r²SCAN gives La10Si8O3 [P6/mmm] a ΔEf of -1.5 eV per atom.